Calculated properties

Calculations on Si-site W at the (113) twin boundary in the C54 phase of TiSi2 (0.72 nm² of boundary area per solute atom, cell axes in order of increasing length a, b, c) with PBEsol (remark: not checked against measurements) yield a minimum segregation energy over all sites, relative to a substitutional site in bulk TiSi2 (negative if bound) of -1.77 eV.